Computed values

| Crystal | Case | Method | Remark | Result |
|---|---|---|---|---|
| MoF6 adsorbed on bare Ru(0001) | coverage 0.99 per nm², intact | r2SCAN+rVV10 | at best metastable, as a reacted form is lower in r2SCAN+rVV10 | q_ads (Bader, net) -1.46 e; adsorption-induced work function change 0.99 eV |
| SiH adsorbed on Mo(110) precovered with 7.1 SiCl per nm² | 1.12 nm² cell | rev-vdW-DF2 | - | total net Bader charge summed over the adsorbate atoms -0.08 e; work function change upon adsorption, ΔΦ -0.08 eV; harmonic ν_max of the adsorbate 2162 cm^-1 |
| BuSH adsorbed on α-quartz SiO2(0001) with 9.7 geminal silanols per nm² | adsorbed without dissociation, 0.70/nm² | r2SCAN+rVV10 | - | q_ads (Bader, net) 0.07 e; VL shift upon adsorption -0.22 eV |
| Ir(111) with adsorbed CH2CH(O)CHC | - | rev-vdW-DF2 | - | total net Bader charge summed over the adsorbate atoms -0.80 e; adsorbate-induced work function change, one adsorbate per 1.03 nm² -0.52 eV; harmonic ν_max of the adsorbate 3016 cm^-1 |
| pyrrole adsorbed on bare Rh(111) | adsorbed without dissociation, 1.01/nm² | r2SCAN+rVV10 | - | q_ads (Bader, net) -0.05 e; adsorption-induced work function change -1.35 eV |